Computed values

Calculations on Ge substituting for Si at the C core of a 90° Shockley partial in silicon carbide (space group F-43m) (Burgers vector 1/6⟨112⟩, line along ⟨110⟩, glide plane (111), core structure: glide set, with the double-period reconstruction, one defect per 12.3 Å of line) with DFT (r2SCAN) yield a nearest-neighbour distance of Ge in the bulk, charge state 0 of 1.96 Å, a Löwdin charge of Ge in the bulk, charge state 0 of 0.88 e and a ΔV_rel (bulk, q = 0) of 3.0 Å3.